First-principles data

Task: estimate the PBEsol result for K4 Sb2 Zn1 in R-3m, no. 166 (-1% biaxial strain in the (10-10) plane).
Answer: strain energy 0.837 meV atom⁻¹ and direction-averaged in-plane stress σip (positive for tension) -0.327 GPa